DFT results

| Formula | Space group | Case | Method | Remark | Result |
|---|---|---|---|---|---|
| β′-Mg₉Si₅ | - | Sn_Si (site 1 of 3), 1 out of 10 | MN15-L | doubtful: the average over energy may be far from the value at the Fermi level itself, and can even change the other way | electronic density of states near the Fermi level (within about 0.4 eV) 0.053 states/eV per atom |
| Ti2Co2NiSi4 | P-3m1 | Cu substituting for Co, 12.5% Cu | HSE06 | doubtful: the average over energy may be far from the value at the Fermi level itself, and can even change the other way | electronic density of states near the Fermi level (within about 0.4 eV) 0.338 states/eV per atom |
| orthorhombic ordered Ta₀.₅Nb₀.₅Ni | Imma | - | LDA | - | electronic density of states near the Fermi level (within about 0.4 eV) 0.650 states/eV per atom |
| rhombohedral ScZr₄Se₈ | R-3m | - | r2SCAN+D3(BJ) | - | electronic density of states near the Fermi level (within about 0.4 eV) 0.408 states/eV per atom |
| Co2NiB | C2 | C substituting for B, 1 in 8 | PBEsol | - | electronic density of states near the Fermi level (within about 0.4 eV) 1.031 states/eV per atom; spin polarization near the Fermi level -49.05 %; total magnetic moment per cell 20.24 Bohr magnetons; largest local magnetic moment (spin contribution) 1.463 Bohr magnetons |
| HfMoN2 | P-6m2 | neutral Mo interstitial, 32-atom cell | PBEsol | - | electronic density of states near the Fermi level (within about 0.4 eV) 0.458 states/eV per atom |
| Ca2RhIr3Sn4 | C222 | Pb substituting for Sn (site 2 of 3), 1 in 12 | HSE06 | - | electronic density of states near the Fermi level (within about 0.4 eV) 0.391 states/eV per atom |
| orthorhombic Sc₅AsSe₄ | Immm | - | LDA | - | electronic density of states near the Fermi level (within about 0.4 eV) 0.571 states/eV per atom |